r2SCAN+rVV10 predicts that Mg3TeS2 [Cmc2_1, orthorhombic] has a formation energy of -1.43 eV/atom.
r2SCAN+rVV10 gives TiSeF8 [Immm] a formation energy of -2.51 eV/atom.